Within r²SCAN+rVV10//rev-vdW-DF2, SiI₃N(CH₃)₂(ads) on NbSi₂(101̄2) with Si termination (remark: the same calculation in rev-vdW-DF2 missed its lab check on binding energies) is found to have a harmonic-oscillator adsorption free energy at 10 Pa, 200 °C of 0.49 eV, a harmonic-oscillator adsorption free energy at 10 Pa, 300 °C of 0.79 eV and a harmonic-oscillator adsorption free energy at 10 Pa, 400 °C of 1.10 eV. a slab model of the orthorhombic Pca21 ZrO₂ (001) surface (free-standing, 6 cation layers) (ε_biaxial = +3%, 1 OH⁻(ads) on P+ and 1 H⁺(ads) on P− per cell of area 28 Å², polar axis ∥ [001]) was studied in r²SCAN+rVV10 (remark: not checked against measurements), where its cation-plane spacing d(1–2), numbered inwards from the face at the positive end of the polarisation equals 2.361 angstrom, its cation-plane spacing d(2–3), numbered inwards from the face at the positive end of the polarisation equals 2.462 angstrom, its cation-plane spacing d(3–4), numbered inwards from the face at the positive end of the polarisation equals 2.467 angstrom, its cation-plane spacing d(4–5), numbered inwards from the face at the positive end of the polarisation equals 2.536 angstrom and its cation-plane spacing d(5–6), numbered inwards from the face at the positive end of the polarisation equals 2.439 angstrom. one Mn atom on free-standing pristine graphene, at 4% biaxial tension was studied in RPBE on r²SCAN+rVV10 geometries (remark: the same calculation in r2SCAN+rVV10 missed its lab check; may not be converged), where its binding strength at the deepest site, measured from the isolated atom (positive if bound) equals 0.06 eV and its saddle-point energy for permeation relative to the free atom equals 5.79 eV. Within HSE06 on r²SCAN geometries, an Cu atom inserted into amorphous MgAl₂O₄ (midgap Fermi level) (remark: not checked against measurements; a learned potential made the glass) is found to have an equilibrium charge state of 1 e. The reaction [C5H7O2]* + Ru(chd)(CO)3 → [C5H7O2]Ru(chd)(CO)2* + CO (Ru(chd)(CO)3 = tricarbonyl(1,3-cyclohexadiene)ruthenium) at a full inhibitor layer of acetylacetone (enol) (bound by Hacac + NH2* → C5H7O2* + NH3; 3.4 per nm²) on amorphous Si₃N₄ film surface with NH₂ and NH site densities of 4.3 and 4.3 nm⁻², respectively (surface cell area 1.16 nm², p = 10 Pa) was studied in transition-state theory on r²SCAN+rVV10 (remark: not checked against measurements; its edge-sharing tetrahedra may be unusually reactive; no saddle was found; one patch of a glass that a learned potential made; the products lie above the transition state; the slab has a lower form; with estimated vibrations), where its log10 of the probability of reaction per gas-surface collision at 250 °C equals -11.5. A Ga atom (neighbours O at 1.84, 1.86, 1.86 and 1.86 Å; nearest metal Ga at 3.08 Å; 4.13 Å from the defect) at an O vacancy holding one H (charge 0; as H on metal; the missing O was bonded to 3 Ga; nearest metals Ga at 1.7 Å, Ga at 1.9 Å, Ga at 2.1 Å, Ga at 2.8 Å and Ga at 3.1 Å) in Ga₂O₃ in the amorphous state was studied in DFT (r2SCAN) (remark: a learned potential made the glass; this form is never the stable one in HSE06), where its s contribution to the local spin moment in the PAW sphere equals 0.012 electrons, its on-site p spin magnetisation within the PAW radius equals 0.008 electrons and its d-orbital spin population in the atom's PAW sphere equals 0.001 electrons. An O atom (bonded to 2 In and 2 Zn; to 2 In and 1 Zn without the defect; 3.33 Å from the defect) at interstitial H (charge -1; as a hydroxyl; nearest metals Zn at 2.2 Å, Zn at 2.4 Å, In at 2.6 Å, In at 2.6 Å and In at 2.7 Å) in amorphous In-Zn oxide (In:Zn = 1:1) was studied in LAK on r²SCAN geometries (remark: such values missed their lab check; a learned potential made the glass; metals trap two of the electrons, and in HSE06 such forms are almost never as stable as charge +1; includes a lasting rearrangement of the glass), where its ¹⁷O quadrupole coupling constant (C_Q) equals -3.58 MHz. RuH(PF₃)₄(ads) on Ru(0001) was studied in optB88-vdW//rev-vdW-DF2 (remark: the same calculation in rev-vdW-DF2 missed its lab check; a bond is so stretched that an adsorbate may be little more than its pieces; some starts fell apart, so it may be short-lived), where its formation energy relative to Ru(s), HF(g), PH₃(g) and H₂(g) equals -10.30 eV. An O atom (bonded to 2 Ga and 1 Zn; 3.89 Å from the defect) at interstitial H (charge -1; as a hydroxyl; nearest metals Zn at 2.6 Å, Zn at 2.6 Å, Zn at 2.6 Å, Zn at 2.7 Å and Zn at 2.7 Å) in amorphous Ga-Zn oxide (Ga:Zn = 2:1) was studied in LAK on r²SCAN geometries (remark: such values missed their lab check; a learned potential made the glass; metals trap two of the electrons, and in HSE06 such forms are almost never as stable as charge +1; includes a lasting rearrangement of the glass), where its ¹⁷O quadrupole coupling constant (C_Q) equals -4.57 MHz. Within r²SCAN+rVV10, charge-compensated Sc-doped tetragonal HfO₂ (P42/nmc) with Sc on 6.25% of cation sites and vacancies on 1.56% of O sites (epitaxially strained to the (111) plane of the polar phase at +3% biaxial strain, in its own lowest-energy orientation, single Hf₃₀Sc₂O₆₃ SQS) (remark: this method missed its lab check; the tetragonal cell is distorted, and is tetragonal only on average) is found to have a mean static dielectric constant at fixed strain of 27.5, a static ε^S33 in the film frame, fourfold axis at ~55° to the film normal of 21.5, a smallest principal component of the clamped static dielectric tensor of 18.0, an intermediate principal value of the clamped static dielectric tensor of 24.1 and a highest principal static k value at fixed strain of 40.4. Within r²SCAN-D4//ωB97X-D3(BJ), the gas-phase dissociation BH2(SMe) → BH(SMe) + H (remark: not checked against measurements) is found to have a ΔE_diss(0 K) of 4.18 eV. Within RPBE on r²SCAN geometries, Cu on C's site in ZrC in Fm-3m (rich limits set by the pure elements or spontaneous vacancies, ignoring other compounds) (remark: not checked against measurements) is found to have a heat of solution of bulk copper at the Zr-rich limit of 1.95 eV and a heat of solution of bulk copper at the C-rich limit of 2.82 eV. Within RPBE, the MnP-type NiSi(010) / 7 atomic planes of N-terminated rock-salt TaN(111) / MnP-type NiSi(010) junction (listed from the bottom up, matched at 3:10:3 surface cells, strained by up to 2.3%, each crystal's close-packed rows turned from the last one's by 7° then 7°) (remark: the same calculation in r2SCAN missed its lab check; an idealized interface; a layer is distorted or partly rebuilt) is found to have a work of adhesion between the TaN and the upper NiSi of 0.87 J m⁻². Within r²SCAN with HSE06 band edges, a N interstitial (Nᵢ) in tungsten(VI) oxide (WO₃) in P2₁/c, No. 14 (using elemental reference phases for the atomic chemical potentials) (remark: a lower state may be missing; not checked against measurements) is found to have an energy of defect formation with the Fermi level at the gap centre of 1.50 eV and a defect charge state q (EF at midgap) of 3 e. Within DFT (r2SCAN), heavily arsenic-doped 3C-SiC (F-43m, doping concentration 1.8×10²¹ cm⁻³, 3.7% Si-site substitution) (periodically doped with neutral impurities, r2SCAN cell parameters from before doping, excluding SOC) (remark: not checked against measurements) is found to have a penetration of the Fermi level into the rigid conduction band of the undoped host filled with as many electrons of 0.711 eV and a g(EF) of the undoped host in the rigid-band model at equal electron concentration of 4.3e+21 per eV per cm³. Within optB88-vdW//rev-vdW-DF2, the surface dissociation step AlH₂(CH₃)* + * → AlH(CH₃)* + H* on Al/Co-terminated CoAl(110) (remark: this method puts whole depositions too far uphill) is found to have a reaction energy relative to isolated adsorbed species, without coadsorbate interactions of -0.16 eV. Within DFT-PBEsol, Y-doped polar orthorhombic Hf₀.₅Zr₀.₅O₂ (Pca2₁) with Y on 6.25% of cation sites and charge-compensating vacancies on 1.56% of O sites ((001) growth plane, +2% biaxial strain, disorder represented by a single quasi-random Hf₁₅Zr₁₅Y₂O₆₃ supercell) (remark: not checked against measurements) is found to have a calculated energy band gap (counting any defect levels) of 3.4 eV. Within DFT (r2SCAN), a Cl interstitial (Clᵢ) in zinc-blende aluminum arsenide is found to have a shortest Cl–Al bond length, q = +1 of 2.17 angstrom. Within r²SCAN+rVV10, Si(110), with one H on each top Si atom, after adsorbing 2.4 HCl per nm² (1.25 nm² cell) (remark: a rebuilt layer, which a real surface needn't reach) is found to have a mean QTAIM (Bader) atomic charge in the starting surface, surface Si subsequently bonded to 1 added H of 0.33 e, a Q_Bader (mean, after modification) of surface Si bonded to 1 added H of 1.02 e, a mean Si–Si back-bond length before modification, for back bonds that stay intact, surface Si bonded to 1 of the added H of 2.350 angstrom and an avg. Si-Si back bond length, modified surface, intact bonds, surface Si with 1 added H of 2.345 angstrom. Within hybrid DFT (HSE06), an O vacancy holding one H in amorphous In-Ga-Zn oxide (In:Ga:Zn = 5:1:3) (mean over 4 sites with 3 In + 1 Zn around the site) (remark: a learned potential made the glass; not checked against measurements; in r2SCAN it would probably ionise first at some sites) is found to have a lowest single-jump barrier, M–H → M′–H, charge +1 of 1.83 eV. The complex formed by substitutional Cu on the Zn site and substitutional N on the O site (Cu_Zn–N_O) in wurtzite zinc(II) oxide (charge 0, spin 1, about C1 symmetry, nucleus: Cu with 1 N at 1.82 Å and 3 O at 1.98 to 2.02 Å, part of the defect and with the most spin) was studied in hybrid DFT (HSE06) (remark: transition-metal guests' couplings missed their lab check; the orbital term is left out, and may be large), where its b(⁶³Cu) in A∥ = a + 2b equals 142 MHz. Within ωB97M-V/SMD//B3LYP-D4, the aqueous cleavage of the Si-Ge bond of SiH2(OH)-Ge(SiH3)3 (a cluster model of SiGe) by water (3 further explicit waters, in pure water, associative path) (remark: this method missed its lab check) is found to have a ΔEel(separated reactants → reactant complex) of -36.0 kJ/mol, a ΔEel (separated reactants → INT1 adduct) of 0.9 kJ/mol, an E_elec(TS2, Si–Ge breaking and H transfer) − E_elec(separated reactants) of 17.8 kJ/mol, a ΔEel(separated reactants → IM2, bond broken and new group on the central atom) of -17.2 kJ/mol, an electronic energy change from the separated reactants to transition state 3 (hydrogen transfer) of 1.4 kJ/mol and an electronic energy of the post-reaction complex with respect to the separated reactants of -103.3 kJ/mol. An O atom (bonded to 2 In and 1 Ga; 2.88 Å from the defect) at an O vacancy (charge +2; the missing O was bonded to 1 In and 2 Ga; nearest metals Ga at 1.9 Å, Ga at 2.0 Å, In at 2.4 Å, Ga at 3.3 Å and Ga at 3.5 Å) in InGaZnO₄ in a low-density amorphous state at 4.75 g/cm³ was studied in DFT (r2SCAN) (remark: such values missed their lab check; a learned potential made the glass), where its ¹⁷O quadrupole coupling constant (C_Q) equals 5.35 MHz and its EFG tensor asymmetry equals 0.02. β-Ga2O3 (C2/m) with Cl on 5.56% of the O sites (3.2×10²¹ cm⁻³) (periodic array of neutral dopants, site beside 3 Ga (1 of them tetrahedral), at the undoped r2SCAN lattice) was studied in DFT (r2SCAN) (remark: not checked against measurements), where its SOC correction to EF − EC in a rigid-band model of the pristine host at equal electron density equals 0.000 eV.